trigonal WSc₆Sb₂ (P31m), neutral missing antimony atom, 27-site supercell | r2SCAN | mean radial shift ⟨Δr⟩ of the defect's first neighbours (negative if inward) 0.006 Å | max. displacement of host atoms 0.122 Å
trigonal Mo₂Ta₂CN (P-3m1) | PBEsol | N(E) within ~0.4 eV of EF 0.543 states/eV per atom
monoclinic InZnAgTe₃ (Cm) | PBEsol (remark: doubtful: the gap is so narrow that the bands may be crossed or inverted) | computed bandgap energy 0.13 eV
tetragonal Co₄VTi₃(110) surface (P4/mmm), film thickness 10.4 Å | PBEsol | computed bandgap energy 0.00 eV
Cr2GaC MAX phase (P63/mmc), W substituting for Cr, 1 in 16 | TM | N(E) within ~0.4 eV of EF 0.855 states/eV per atom
orthorhombic Al₄CuPdSc₂ (Amm2), niobium on the scandium site (next to 10 Al and 3 Cu), 1 out of 8 | PET-OMat-S (machine-learned potential) | ΔE_sub 1.02 eV
monoclinic Ga₂Au₃Y (C2/m) | MACE-MPA-0 (machine-learned potential) (remark: without LO-TO splitting) | highest-frequency Γ mode without LO–TO splitting 175 cm-1
MgMo2Si2 (P4/mbm), neutral O interstitial, 30-atom cell | r2SCAN-L | N(E) within ~0.4 eV of EF 0.306 states/eV per atom